First-principles data

- Ba3CaRu2O9 in P-3m1, Cu substituting for Ru, 25% Cu: DFT-r2SCAN degree of spin polarisation around EF 36.45 %
- MgRuO₄ (magnesium ruthenium oxide), (001) surface slab, film thickness ~10 Å, plane indexed on the ordered lattice, Se replacing the outermost O atoms: BLYP degree of spin polarisation around EF 1.16 %, largest atomic spin magnetic moment 0.470 μ_B